{"compound": "amorphous InGaZnO4 quenched at 270 K/ps", "system": "O atom (neighbours Ga at 1.85 Å (which has 4 O), Zn at 2.00 Å (4 O), Zn at 2.08 Å (5 O), Zn at 2.28 Å (5 O); H at 2.00 Å; 2.0 Å from the defect) at interstitial H (charge 0; as H on metal; nearest metals Zn at 1.8 Å, Ga at 2.3 Å, Zn at 2.4 Å, Ga at 2.5 Å and Ga at 3.3 Å)", "method": "r2SCAN", "remark": "a learned potential made the glass; the structure isn't a minimum in HSE06; this form is never the stable one in HSE06", "one-third of the trace of the ¹⁷O hyperfine tensor [MHz]": -70.0, "smallest-magnitude principal value of the ¹⁷O hyperfine tensor [MHz]": -48.0, "principal value of A(¹⁷O) with the second-largest magnitude [MHz]": -48.0, "largest-magnitude principal value of the ¹⁷O hyperfine tensor [MHz]": -114}